First-principles data

Within PET-OMat-S (machine-learned potential), Sr₈Te₃SeH₈ (C2/m, no. 12) is found to have a volume of 22.3 Å³/atom.

ordered W₀.₅Mo₀.₅Se₀.₂₅Te₁.₇₅ (Cm, no. 8) (under biaxial strain of -1% in the (100) plane) was studied in r²SCAN+rVV10, where its volume equals 24.8 Å³/atom.

COSe (R3m) was studied in DFT-LDA, where its volume equals 19.8 Å³/atom.

SbGaO₂Se (P4mm, no. 99) (under biaxial strain of -1.5% in the (001) plane) was studied in HSE06 hybrid DFT, where its volume equals 16.1 Å³/atom.